[DFT (PBE)] rhombohedral sodium yttrium chloride Na₃YCl₆(11-20) slab [No. 148], 3.5 Å film: electron affinity = 2.19 eV
[r2SCAN meta-GGA] orthorhombic SnSiO₄(010) slab [No. 65], 12.7 Å film: electron affinity = 5.31 eV
[r2SCAN meta-GGA] alpha-cristobalite SiO₂(001) slab [No. 92], 7.0 Å film: electron affinity = 4.36 eV; vs experiment: SiO2 (amorphous): electron affinity = 0.9 eV (300 K, approximate)
[r2SCAN meta-GGA] 4H-Ge(0001) slab, 6.6 Å film, hydrogen-capped: electron affinity = 3.75 eV
[DFT (PBE)] m-ZrO₂(010) slab, 7.8 Å film: electron affinity = 1.62 eV; vs experiment: ZrO2 (phase not stated): electron affinity = 2.4 eV
[HSE06@PBE] monoclinic Ge₂Sb₄SeTe₇ [No. 8], 2D sheet, 1 layer (remark: doubtful): electron affinity = 4.08 eV
[DFT (PBE)] alpha-cristobalite GeO2 [P41212], (001) surface, 9.1 Å film: electron affinity = 6.01 eV
[SCAN] BiSbTe₃, 2D sheet: electron affinity = 4.50 eV
[HSEsol] orthorhombic indium gallium phosphide InGaP₂(100) slab [No. 31], 6.0 Å film: electron affinity = 4.24 eV
[MS2] cubic GaAs(110) slab, 4.1 Å film: electron affinity = 3.72 eV; vs experiment: electron affinity = 4.07 eV (single crystal, (110) face, photoelectric threshold minus gap)
[DFT-LDA] rock-salt YN [Fm-3m], (110) surface, 3.5 Å film: electron affinity = 2.20 eV
[r2SCAN meta-GGA] WSSe, neutral W-site vacancy (V_W) in a sheet, 36-atom cell (remark: doubtful): electron affinity = 4.89 eV
[DFT (PBE)] hexagonal Lu₂O₃(10-11) slab, 10.9 Å film: electron affinity = 2.06 eV; vs experiment: Lu2O3 (Ia-3): electron affinity = 2 eV
[DFT (PBE)] SnAsSe₃, 2D sheet: electron affinity = 4.64 eV
[r2SCAN meta-GGA] orthorhombic ZrGeTe₄(110) slab [No. 36], 11.6 Å film: electron affinity = 4.25 eV
[DFT (PBEsol)] orthorhombic tantalum oxide Ta₂O₅(010) slab [No. 65], 6.6 Å film: electron affinity = 3.84 eV; vs experiment: Ta2O5 (phase not stated): electron affinity = 3.3 eV
[r2SCAN meta-GGA] HfSSe, 2D sheet (remark: doubtful): electron affinity = 4.88 eV
[DFT (PBEsol)] tetragonal SnSiGe₂(110) slab [No. 122], 4.2 Å film, hydrogen-capped: electron affinity = 3.21 eV
[DFT-LDA] anti-Ruddlesden–Popper Bi₂Ca₄O(100) slab, 9.4 Å film: electron affinity = 2.37 eV
[DFT (PBEsol)] zinc blende SnC(110) slab, 3.6 Å film, hydrogen-capped: electron affinity = 2.05 eV
[DFT (PBEsol)] rhombohedral lead tin telluride PbSnTe₂(11-20) slab [No. 166], 9.0 Å film: electron affinity = 3.98 eV
[rev-vdW-DF2] trigonal PbBrI [No. 156], 2D sheet, 2 layers (remark: doubtful): electron affinity = 4.05 eV
[revPBE] chalcopyrite GaCuS₂(110) slab [No. 122], 5.7 Å film: electron affinity = 4.31 eV
[PBE+D3(BJ)] rhombohedral Al₂NP(11-20) slab [No. 160], 6.9 Å film: electron affinity = 3.88 eV